Task: estimate the LDA result for tetragonal zirconium titanate (I4_1/a, #88).
Answer: electron band mass 1.86 m_0